{"compound": "Zr6AlSb2", "space_group": "P-62m", "method": "r²SCAN", "Zr 4d contribution to N(EF) in states per eV per Zr atom": 0.40, "Al 3p contribution to N(EF) in states per eV per Al atom": 0.071, "Sb 5s contribution to N(EF) in states per eV per Sb atom": 0.001, "Sb 5p contribution to N(EF) in states per eV per Sb atom": 0.060}